Simulation summary

We ran HSE06 on TiVN (titanium vanadium nitride) (space group P3m1) (remark: without LO-TO splitting) and found that its highest-frequency Γ mode without LO–TO splitting is 615 cm^-1.
We ran PBEsol on the Mn-Co-Ni compound MnCo5Ni2 (space group I4/mmm) and found that its N(E) within ~0.2 eV of EF is 1.230 states/eV per atom, its spin polarization near EF is -19.55 %, its polycrystalline shear modulus in the Voigt-Reuss-Hill approximation is 113.2 GPa, its E_VRH is 288.5 GPa, its elastic stiffness c11 is 410.5 GPa and its elastic stiffness c12 is 77.05 GPa.
When MgTlF3 fluoroperovskite is calculated with r2SCAN, the lattice parameter a is 4.080 Å, the ρ is 6.984 g cm⁻³, the mean nearest-neighbour (NN) spacing is 2.209 Å, the shortest center-to-vertex distance in the F coordination polyhedron is 2.040 Å and the distance from F to its farthest first-shell neighbor is 2.040 Å.
When the In-Sn compound InSn (space group Fddd) is calculated with PBEsol+D3(BJ), the N(E) within ~0.4 eV of EF is 0.500 states/eV per atom.
We ran r2SCAN+D3(BJ) on Zr2SiAsTe2 (space group P-4m2) (+1.5% biaxial strain in the (001) plane) and found that its average volume per atom is 23.4 Å³ per atom.
We ran PBEsol+D3 on NaLiCd2I6 (sodium lithium cadmium iodide) (space group Cm) (remark: doubtful) and found that its reciprocal of the direction-averaged inverse hole effective mass is 0.721 m₀.
When Cu3P (copper phosphide) (space group P63/mmc) is calculated with LDA, the theoretical bandgap energy is 0.00 eV.
We ran MACE-MPA-0 (machine-learned potential) on IrGe (iridium germanide) (space group P4/nmm) (remark: doubtful: the cell is unstable against strain in DFT) and found that its elastic stiffness c11 is 187.8 GPa, its elastic stiffness c12 is 219.4 GPa, its elastic stiffness c13 is 153.8 GPa, its elastic stiffness c33 is 278.9 GPa and its elastic stiffness c44 is 61.78 GPa.
When the Mn-Co-Ni compound Mn4Co3Ni (space group P4/mmm) is calculated with HSE06 (remark: doubtful: the cell isn't fully relaxed), the magnetization M is 2.57 μB per atom.
We ran WC on the Ta-Cr-Mn compound Ta2CrMn3 (space group R-3m) (remark: doubtful: it includes the strain energy of another functional's geometry) and found that its formation energy from the elements is -0.22 eV atom⁻¹.
When CaMgS2 (space group Cmcm) is calculated with PBEsol (remark: doubtful), the reciprocal of the direction-averaged inverse hole effective mass is 0.499 m₀.
When Cs2KZrOH5 (space group I4mm) is calculated with PBEsol, the average volume per atom is 20.0 Å³ per atom.
We ran r2SCAN+D4 on Cs2CaCl4 (cesium calcium chloride) (space group I4/mmm) and found that its average volume per atom is 35.4 Å³ per atom.
When BaSrPtCl (barium strontium platinum chloride) (space group P21/m) is calculated with HSE06, the θD^el is 153.9 K.
When Cs2KRhH6 (cesium potassium rhodium hydride) (space group Fm-3m) is calculated with r2SCAN (remark: without LO-TO splitting), the highest-frequency Γ mode without LO–TO splitting is 1835 cm^-1.
When BiSbTe3 (space group C2/m) is calculated with vdW-DF2, the average volume per atom is 39.8 Å³ per atom.